Simulation summary

Zr4Ga3Al (space group Pmm2, #25) by DFT (r2SCAN) => stiffness matrix element C44 67.4 GPa, stiffness matrix element C55 59.7 GPa, stiffness matrix element C66 134 GPa
KBaB5O9 (space group P21/c) by DFT (r2SCAN) => mean Bader atomic volume of potassium 19.4 Å^3, mean Bader atomic volume of barium 24.9 Å^3, mean Bader atomic volume of boron 1.4 Å^3, mean Bader atomic volume of oxygen 15.7 Å^3
NaCaAlSi2O7 (space group P21, #4) by DFT (r2SCAN) => VB1–VB2 splitting 0.00 eV
Cu2HfSn (space group P63/mmc, #194) by DFT (r2SCAN) => Fermi-level DOS including spin-orbit effects 0.21 per eV per atom
MgZnPo2 (space group I-42d, #122) by r2SCAN+rVV10 => electron DOS mass m_de 0.068 m₀, effective DOS N_c (T = 300 K) 4.4e+17 cm⁻³, splitting between the lowest and second-lowest conduction bands 1.43 eV, hole effective mass m_h* 0.62 m₀, m_dh* 1.5 m₀, valence band effective density of states N_v at 300 K 4.5e+19 cm⁻³
Ag3Au7Al2 (space group P-1) by DFT (r2SCAN) => Fermi-level DOS including spin-orbit effects 0.28 per eV per atom
MgMn2B6 (space group Immm, #71) by DFT (r2SCAN) => electronic DOS at the Fermi energy 0.29 per eV per atom
SrSbS3 (space group Pnma, #62) by DFT (r2SCAN) => bulk elastic modulus 58 GPa
Cu4GeP8 (space group I41/a) by DFT (r2SCAN) => shortest P–P distance 2.18 Å, closest Cu–P contact distance 2.27 Å, closest Ge–P contact distance 2.32 Å
CuMo6Te6 (space group C2/m, #12) by r2SCAN+rVV10 => mean Bader atomic volume of copper 14.5 Å^3, mean Bader atomic volume of molybdenum 15.2 Å^3, mean Bader atomic volume of tellurium 35.5 Å^3
Ba3(BH4)3(BO3) (space group Cmc21, #36) by DFT (r2SCAN) => Bader partial charge averaged over Ba sites 1.63 e, Bader partial charge averaged over H sites -0.66 e, Bader partial charge averaged over B sites 1.94 e, Bader partial charge averaged over O sites -1.59 e
La2CoCu3Ge4 (space group P-4m2, #115) by DFT (r2SCAN) => La 5d partial density of states at the Fermi level per eV per La atom 0.53, La 4f partial density of states at the Fermi level per eV per La atom 0.090, Co 3d partial density of states at the Fermi level per eV per Co atom 0.73, Cu 3d partial density of states at the Fermi level per eV per Cu atom 0.10, Ge 4s partial density of states at the Fermi level per eV per Ge atom 0.042, Ge 4p partial density of states at the Fermi level per eV per Ge atom 0.30
PtZnSb (space group F-43m, #216) by DFT (r2SCAN) => Drude plasma energy ħΩ_p 6.79 eV, rms band velocity at the Fermi level 10.4 ×10⁵ m/s, electrical resistivity times electron MFP 11.5 ×10⁻¹⁶ Ω m²
Gd2GeO5 (space group C2/c, #15) by DFT (r2SCAN) => Bader partial charge averaged over Gd sites 2.20 e, Bader partial charge averaged over Ge sites 2.44 e, Bader partial charge averaged over O sites -1.37 e
NiCr2V3(PO4)6 (space group P1, #1) by r2SCAN+U => stiffness matrix element C24 -8.0 GPa, stiffness matrix element C25 -4.2 GPa, stiffness matrix element C26 -11.3 GPa, stiffness matrix element C34 -8.1 GPa, stiffness matrix element C35 -11.4 GPa, stiffness matrix element C36 -6.4 GPa
Sc3Ni4Ge2Si2 (space group Immm, #71) by DFT (r2SCAN) => per-atom electron population of the occupied Sc(3d) states 2.0, centroid of the occupied Sc 3d PDOS (E_F = 0) -2.29 eV, per-atom electron population of the occupied Ni(3d) states 8.9, centroid of the occupied Ni 3d PDOS (E_F = 0) -2.24 eV, per-atom electron population of the occupied Ge(4s) states 1.4, centroid of the occupied Ge 4s PDOS (E_F = 0) -8.96 eV
CuNi2SbO6 (space group P1, #1) by r2SCAN+U => per-atom electron population of the occupied Cu(3d) states 9.2, occupied Cu 3d band center relative to the valence band maximum -3.42 eV, per-atom electron population of the occupied Ni(3d) states 8.1, occupied Ni 3d band center relative to the valence band maximum -3.16 eV, per-atom electron population of the occupied Sb(5s) states 0.7, occupied Sb 5s band center relative to the valence band maximum -8.47 eV
BaSrPd4In2 (space group P-6m2, #187) by DFT (r2SCAN) => absolute value of the nuclear quadrupole coupling constant of strontium 51.8 MHz, frequency of the uppermost Sr NQR line 8.63 MHz, main component V_zz of the EFG tensor at In 19.9 ×10²¹ V/m², electric field gradient asymmetry η at the indium nucleus 0.00, absolute value of the nuclear quadrupole coupling constant of indium 371 MHz, frequency of the uppermost In NQR line 61.9 MHz
Na3Pb2NpSe6 (space group C2/m, #12) by r2SCAN+rVV10 => per-atom electron population of the occupied Se(4p) states 4.7, centroid of the occupied Se 4p PDOS (E_F = 0) -1.84 eV
YAu2Sn (space group P63/mmc, #194) by DFT (r2SCAN) => theoretical bandgap 0.00 eV
Sc4Sn3 (space group I-43d, #220) by DFT (r2SCAN) => stiffness matrix element C11 148 GPa, stiffness matrix element C12 37.1 GPa, stiffness matrix element C44 35.9 GPa
BaNi2As4 (space group I4/mmm, #139) by DFT (r2SCAN) => 400–700 nm absorption cross section per volume of a sphere in water in the small-particle limit 18 μm²/μm³, 700–1350 nm absorption cross section per volume of a sphere in water in the small-particle limit 5.2 μm²/μm³
K2PtH4 (space group P42/mnm) by DFT (r2SCAN) => atomic volume 18.1 A^3/atom
HfMn4Zn (space group F-43m, #216) by DFT (r2SCAN) => bulk elastic modulus 65 GPa
AgBi2PtO6 (space group R3) by DFT (r2SCAN) => Drude plasma energy ħΩ_p 1.78 eV, rms band velocity at the Fermi level 1.98 ×10⁵ m/s, electrical resistivity times electron MFP 31.9 ×10⁻¹⁶ Ω m², minimum plasma frequency 1.63 eV, largest principal value of ω_p 1.86 eV, resistivity–mean free path product along the best axis 31.0 ×10⁻¹⁶ Ω m²
Rb3Sc2InS6 (space group C2/m, #12) by r2SCAN+rVV10 => hole effective mass along the a axis 1.1 m₀, effective mass of holes in the b direction 1.1 m₀, hole effective mass perpendicular to the ab plane 6.0 m₀
Y3S4 (space group C2/m, #12) by DFT (r2SCAN) => per-atom electron population of the occupied Y(4d) states 1.9, per-atom electron population of the occupied S(3p) states 4.7, centroid of the occupied S 3p PDOS (E_F = 0) -4.51 eV
Rh2CuSn2 (space group Pmma, #51) by DFT (r2SCAN) => Drude plasma energy ħΩ_p 4.53 eV, rms band velocity at the Fermi level 5.50 ×10⁵ m/s, electrical resistivity times electron MFP 14.0 ×10⁻¹⁶ Ω m², minimum plasma frequency 3.38 eV, largest principal value of ω_p 5.97 eV, resistivity–mean free path product along the best axis 9.07 ×10⁻¹⁶ Ω m²
WMo6 (space group I4/mmm, #139) by DFT (r2SCAN) => per-atom electron population of the occupied W(5d) states 4.8, centroid of the occupied W 5d PDOS (E_F = 0) -3.13 eV, per-atom electron population of the occupied Mo(4d) states 5.2, centroid of the occupied Mo 4d PDOS (E_F = 0) -3.00 eV
HfPt6Cu (space group P4/mmm, #123) by DFT (r2SCAN) => CIELAB lightness L* 82, a* coordinate in CIELAB color space -5, CIE b* -3, C* 6
La4PSe3 (space group Cmmm, #65) by r2SCAN+rVV10 => spectral reflectance R(λ) at 450 nm 21 %, spectral reflectance R(λ) at 550 nm 13 %, spectral reflectance R(λ) at 633 nm 9 %, spectral reflectance R(λ) at 650 nm 12 %
Nb4Mn2In5 (space group P2/m) by DFT (r2SCAN) => Drude plasma energy ħΩ_p 2.19 eV, rms band velocity at the Fermi level 2.94 ×10⁵ m/s, electrical resistivity times electron MFP 31.7 ×10⁻¹⁶ Ω m², minimum plasma frequency 1.16 eV, largest principal value of ω_p 2.93 eV, resistivity–mean free path product along the best axis 18.6 ×10⁻¹⁶ Ω m²